When GeSiCSn (space group Cc) is calculated with LDA, the volume is 17 A^3/atom.